First-principles data

BaCo2Al9 (P6/mmm, hexagonal), (20-21) facet, no spin; r²SCAN; work function Φ 4.07 eV
LiFe2GaRh2O8 (P212121), (010) surface; r²SCAN+U; work function Φ 5.04 eV
ScBeSi (P63/mmc, hexagonal), (11-24) facet; r²SCAN+rVV10; work function Φ 4.11 eV
Ca4GaSe3 (Cmcm, orthorhombic), (101) facet; r²SCAN; work function Φ 2.94 eV
Ta4PtP (P4/mcc), (112) surface; r²SCAN; work function Φ 4.43 eV
Na3Zr4Se7 (C2/m), (10-2) surface; r²SCAN; work function Φ 3.27 eV
TiNb2 (P21/m, monoclinic), (221) facet; r²SCAN+rVV10; work function Φ 3.61 eV
SrAuAl4 (Cmcm), (110) surface; r²SCAN; work function Φ 3.43 eV
Li6BiTe2 (P-3m1, trigonal), (01-14) facet; r²SCAN+D4; work function Φ 3.81 eV
V2Ir2Ge9 (Imm2, orthorhombic), (010) facet; r²SCAN; work function Φ 4.58 eV
PaSn4 (I4/m, tetragonal), (231) facet; r²SCAN; work function Φ 4.07 eV
W3Ge (Pm-3n), (211) surface; r²SCAN; work function Φ 4.37 eV
RuBe3 (I4/mmm, tetragonal), (101) facet; r²SCAN; work function Φ 4.81 eV
TiOsIr2 (P4/mmm, tetragonal), (212) facet; r²SCAN; work function Φ 4.68 eV
Ba2PbSbO6 (C2/m, monoclinic), (011) facet; r²SCAN; work function Φ 3.57 eV
HoScGa (Pnma, orthorhombic), (210) facet; r²SCAN; work function Φ 3.80 eV
HgIn (R-3m, rhombohedral), (01-12) facet; r²SCAN+rVV10; work function Φ 4.11 eV
Nb6IrAl (Pm-3), (321) surface; r²SCAN; work function Φ 3.81 eV
AuSbTe (P-1, triclinic), (010) facet; r²SCAN+rVV10; work function Φ 4.56 eV
CrV3N4 (P-6m2), (11-20) surface, no spin; r²SCAN; work function Φ 4.84 eV
ZrCr2 (I41/amd, tetragonal), (103) facet; r²SCAN; work function Φ 3.75 eV
BiRu2O7 (I212121, orthorhombic), (110) facet; r²SCAN; work function Φ 6.32 eV
ScBC (P63/mmc, hexagonal), (10-12) facet; r²SCAN; work function Φ 3.60 eV
U2Fe2C3 (C2/m), (31-1) surface; r²SCAN; work function Φ 3.07 eV